According to GGA-PBEsol, InN(11-20) (3.5 Å thick film) has an ionisation energy of 5.5 eV. According to PBE+D3(BJ), CdMg3O4 in Pm-3m, #221 (remark: doubtful: it includes the strain energy of another functional's geometry) has an enthalpy of formation of -2.3 eV per atom. According to GGA-PBE, NiCoGeSi3 in R3m, #160 has a D(E) averaged from about 0.4 eV below to about 0.4 eV above EF of 0.244 states/eV per atom. At the MACE-MPA-0 (machine-learned potential) level, Zr6CN5 in C2/m shows a lowest zone-centre optic mode frequency (negative when imaginary) of 118.3 cm^-1.